According to DFT (PBE), tetragonal ordered Fe3Ge0.5Si0.5 (P4/mmm) (-2% biaxial strain in the (001) plane) has a density of states within about 0.2 eV of the Fermi level of 0.744 states/eV per atom, a spin polarisation near the Fermi level of -61.91 %, a largest spin moment on one atom of 2.174 μB, an energy relative to the unstrained cell of 5.871 meV/atom and a mean in-plane stress, positive in tension of -4.280 GPa.
At the DFT (PBEsol) level, tetragonal Ag1 Co3 (I4/mmm) (no spin) (remark: doubtful: it includes the strain energy of another functional's geometry) shows an energy relative to the ferromagnetic start of 261.7 meV per Co atom.
According to r2SCAN meta-GGA, monoclinic Al5 As1 In2 P2 Sb4 (Cm) (+1% uniaxial strain along [100]) has a theoretical band gap of 0.9 eV.
At the DFT (PBEsol) level, gamma-Ge3N4 (Fd-3m) shows an energy relative to the P31c structure of 55.26 meV/atom.